First-principles data

## trigonal TiO2 (titanium dioxide) (P3_221)
GFN1-xTB (tight binding) results
lowest optical phonon at the zone centre (negative if imaginary): 38.78 cm⁻¹

## monoclinic InGaAl2O6 (Cm), -2% (010) biaxial strain
PBEsol results
lowest optical phonon at the zone centre (negative if imaginary): 95.40 cm⁻¹

## trigonal MgCdZnO3 (P3m1), +1% (11-20) biaxial strain
PBEsol results
lowest optical phonon at the zone centre (negative if imaginary): 98.05 cm⁻¹

## tetragonal ordered Sc0.5Al0.5N (P4/mmm), (110) plane strained biaxially by +1.6%, remaining dimensions unchanged
LDA results
lowest optical phonon at the zone centre (negative if imaginary): 115.9 cm⁻¹